Computed values

[r2SCAN] Ti5Mo3 (Pmm2, No. 25): ρλ along the worst axis = 12.6 ×10⁻¹⁶ Ω m²
[r2SCAN] ZrCrGe (Pnma, No. 62): ρλ along the worst axis = 60.4 ×10⁻¹⁶ Ω m²